Calculated properties

At the r2SCAN level, Pb$_{2}$BiO$_{2}$I$_{3}$ (P4mm) shows an electronic part of the relative permittivity at the r²SCAN level of 7.40.

According to r2SCAN, CeThN2 (P4/nmm) has a G of 86.2 GPa and a Young's modulus (Y) of 218 GPa.

At the r2SCAN level, Li2TiCl4 (Imma) shows a largest atomic magnetic moment of 1.51 μ_B, a μ$_{0M}$ of 0.00 T and a min(E$_{non}$-FM) − E$_{FM}$ of -53 meV per magnetic atom.

At the r2SCAN level, CaLuIr3Si (R-3m) shows a mass density of 13.40 g/cm³, an energy relative to competing phases of 43 meV/atom, an E$_{coh}$ of 6.28 eV atom⁻¹ and a total density of states (TDOS) at E$_{F}$ of 0.42 per eV per atom.